DFT results

In2B3P4As [R3m, no. 160] by HSE06 hybrid DFT (remark: doubtful) => calculated minimum vertical band gap 0.537 eV
BAl4As4Sb [I-4m2, no. 119] by DFT-LDA => calculated minimum vertical band gap 0.462 eV
Sn3PtS7Te [R3m, no. 160] by r2SCAN meta-GGA => calculated minimum vertical band gap 0.605 eV
cesium aluminum selenide CsAlSe3 [Cc, no. 9], (001) in-plane biaxial strain of +1.6% by HSE06 hybrid DFT => calculated minimum vertical band gap 2.931 eV
YAlO3 [Pmc21] by HSE06 hybrid DFT => calculated minimum vertical band gap 6.108 eV
hafnium titanium tin carbide HfTi3Sn2C6 [P3m1, no. 156] by HSE06 hybrid DFT => calculated minimum vertical band gap 1.832 eV, directional harmonic mean hole mass ⟨1/m_h*⟩⁻¹ 0.530 m₀
sodium barium phosphide Na4BaP2 [R-3m, no. 166] by DFT (PBEsol) => calculated minimum vertical band gap 0.950 eV
K2NiF4-type Rb2ZnF4 by rSCAN => calculated minimum vertical band gap 6.258 eV
silver calcium gallium selenide AgCa2GaSe4 [I-42m, no. 121] by PBE0 => calculated minimum vertical band gap 3.261 eV
Cs2Al2As2S [C2/m], at 4 GPa by r2SCAN meta-GGA => calculated minimum vertical band gap 2.119 eV
ZrSHCl [R3m], +1.2% uniaxial strain along [1-100] by HSE06+D3(BJ) => calculated minimum vertical band gap 3.084 eV, total energy per atom referenced to zero strain 1.261 meV per atom, tension-positive uniaxial stress 2.084 GPa
SbP5 [Cm, no. 8] by TASK => calculated minimum vertical band gap 0.667 eV